DFT results

compound & space group & case & functional & result \\
\hline
In2Ga3As4Sb & Cm & - & HSE06 & calculated E_gap 0.6 eV \\
Cs1 N4 Rb1 V2 & F-43m & ε_[110] = -1%, uniaxial & r2SCAN & volume per atom 18 Å³ per atom \\